{"formula": "one Ne atom on free-standing pristine monolayer InSe", "xc": "r²SCAN+rVV10", "zero-point correction to the energy relative to the free gas (at the transition state for passing through) [eV]": 0.041}
{"formula": "single Ne atom interacting with a free-standing graphene sheet with one C vacancy", "xc": "r²SCAN+rVV10", "remark": "a lower path may be missing", "zero-point correction to the energy relative to the free gas (at the transition state for passing through) [eV]": 0.051}